Simulation summary

1. double perovskite LiSr2ReO6 in Fm-3m, +2% uniaxial strain along [111]: r²SCAN average volume per atom 12.2 Å³/atom